First-principles data

monoclinic AgAlSiTe2Se2 in C2, no. 5 / DFT (LDA) (remark: doubtful: it includes the strain energy of another functional's geometry) / enthalpy of mixing ΔH_mix from the I-4 end members AgAlSiTe4 and AgAlSiSe4: 13.97 meV atom⁻¹